Compound & Space group & experiment & Method & Remark & Result \\
\hline
monoclinic Cd4 Cu2 Ga3 Li1 S10 & C2 & - & DFT-HSE06 & - & theoretical smallest direct gap 2.14 eV; theoretical E_gap with SO coupling 2.13 eV \\
CdSiAs2 & Pca21 & CdSiAs2 (chalcopyrite, I-42d): band gap = 1.55 eV (at Γ) & DFT-HSE06 & - & theoretical smallest direct gap 1.56 eV \\
hexagonal H3 Hf3 Pr7 Se15 & P63/m & - & DFT-HSE06 & 4f levels left out & theoretical smallest direct gap 0.73 eV \\
orthorhombic N3 W1 Y1 & Pnma & - & DFT-HSE06 & - & theoretical smallest direct gap 3.20 eV \\
Ge2SiN4 & Fd-3m & - & DFT-HSE06 & - & theoretical smallest direct gap 3.00 eV; theoretical E_gap with SO coupling 2.99 eV \\
Cu2ZnSnS4 & I-42m & density = 4.54 g/cm³ (kesterite, powder, measured density, not X-ray, direct density measurement) & r2SCANh & - & theoretical smallest direct gap 1.05 eV; mass density 4.60 g/cm3 \\
KNiO2 & C2/m & - & r2SCAN+U & - & theoretical smallest direct gap 2.01 eV \\
trigonal Hg1 S2 Se2 W2 & P-3m1 & - & DFT-HSE06 & - & theoretical smallest direct gap 0.37 eV; theoretical E_gap with SO coupling 0.34 eV \\
monoclinic Mg1 O6 Si1 Y2 & P21/c & - & DFT-HSE06 & - & theoretical smallest direct gap 7.50 eV \\
tetragonal Cd2 Ga1 Na1 Te4 & I-42m & - & r2SCAN+rVV10 & - & theoretical smallest direct gap 1.41 eV \\
monoclinic As1 Ba6 Bi3 Ca2 Se2 & C2 & - & DFT-r2SCAN & - & theoretical smallest direct gap 1.23 eV \\
monoclinic F6 K1 Na1 Rb1 Tl1 & P21 & - & HSEsol & - & theoretical smallest direct gap 5.83 eV; theoretical E_gap with SO coupling 5.69 eV; mass density 4.43 g/cm3; energy above the convex hull of competing phases 42 meV per atom \\